DFT results

Crystal & Space group & Case & Method & Remark & Result \\
\hline
AgAu$_3$Sn$_2$Ti$_2$Te$_8$ & #5 & - & DFT-HSE06 & doubtful: it includes the strain energy of another functional's geometry & ΔE$_{mix}$ vs. Fmm2 Ag$_2$SnTiTe$_4$ and Fmm2 Au$_2$SnTiTe$_4$ 0.148 meV per atom \\
Mo$_2$Ru$_2$CN & #6 & neutral v$_{Ru}$ defect (next to 1 C and 2 N), 36-atom host supercell & r²SCAN-L & - & average DOS within approximately ±0.4 eV of the Fermi level 0.634 states/eV per atom \\
(010)-oriented SnSeTe surface & #62 & film thickness 6.0 Å & rev-vdW-DF2 & - & EA 4.8 eV \\
GeCu$_2$O$_4$ & #15 & Zn$_{Ge}$ defect, sublattice concentration 1/4 & LDA+U & - & net spin magnetization integrated over the cell 0.001 μ_B; maximum local spin moment 0.514 μ_B \\